First-principles data

ordered ZrTe₀.₅Se₀.₅ (Pmc2₁, no. 26) by mBEEF (remark: doubtful: the cell and its end members may not have kept one structure) => formation energy referenced to the Pnma phases of ZrTe and ZrSe 35.72 meV atom⁻¹
ordered ZrTe₀.₇₅Se₀.₂₅ (Pm, no. 6) by mBEEF (remark: doubtful: the cell and its end members may not have kept one structure) => formation energy referenced to the Pnma phases of ZrTe and ZrSe 17.52 meV atom⁻¹